Calculated properties

Crystal	Space group	System	Method	Result
Ti2GeSi3	Pmma	(001) surface, slab: large	r2SCAN	H adsorption energy (r2SCAN) -0.05 eV; ΔE_CO* (r2SCAN) -0.97 eV; E_ads(H) − E_ads(CO) (r²SCAN) 0.92 eV
Hf2SiSn(0 0 1) surface	Pmma, No. 51	slab: large	r2SCAN	H adsorption energy (r2SCAN) 0.31 eV
MnNi3Si8(1 1 1) surface	Pm-3m, No. 221	slab: large	r2SCAN	H adsorption energy (r2SCAN) -0.26 eV; S adsorption energy (r2SCAN) -1.00 eV; difference in adsorption energies (H minus S) at the r²SCAN level 0.74 eV
C3O2Zr4(0001) surface	R-3m, No. 166	slab: large	r2SCAN	H adsorption energy (r2SCAN) -0.04 eV
BNi2(2 1 1) surface	I4/mcm, No. 140	slab: large	r2SCAN	H adsorption energy (r2SCAN) -0.68 eV; Cl adsorption energy (r2SCAN) -1.36 eV; difference in adsorption energies (H minus Cl) at the r²SCAN level 0.68 eV
C5CrTa5W(0 1 0) surface	Cm, No. 8	-	r2SCAN	H adsorption energy (r2SCAN) -1.29 eV; S adsorption energy (r2SCAN) -3.79 eV; difference in adsorption energies (H minus S) at the r²SCAN level 2.50 eV
As23Ga16SbSn3Zn5(0 0 1) surface	P1, No. 1	-	r2SCAN	H adsorption energy (r2SCAN) -0.69 eV; O adsorption energy (r2SCAN) -0.50 eV; difference in adsorption energies (H minus O) at the r²SCAN level -0.20 eV
As2MoSe(0 0 1) surface	P-1, No. 2	slab: large	r2SCAN	H adsorption energy (r2SCAN) -0.60 eV; ΔE_OH* (r2SCAN) -0.39 eV; E_ads(H) − E_ads(OH) (r²SCAN) -0.21 eV
As24Ga16Ge3Zn5(0 0 1) surface	P2, No. 3	slab: large	r2SCAN	H adsorption energy (r2SCAN) -0.68 eV; O adsorption energy (r2SCAN) 0.90 eV; difference in adsorption energies (H minus O) at the r²SCAN level -1.58 eV
HfScSi4	Amm2, No. 38	slab: large	r2SCAN	H adsorption energy (r2SCAN) -0.84 eV; N adsorption energy (r2SCAN) -1.49 eV; difference in adsorption energies (H minus N) at the r²SCAN level 0.65 eV
Cd2Cu4MnTi6(0 0 1) surface	I4/mmm, No. 139	-	r2SCAN	H adsorption energy (r2SCAN) -0.85 eV
As10P4Pt4Rh3(1 0 0) surface	P2_1/c, No. 14	slab: large	r2SCAN	H adsorption energy (r2SCAN) -0.60 eV; S adsorption energy (r2SCAN) -0.71 eV; difference in adsorption energies (H minus S) at the r²SCAN level 0.11 eV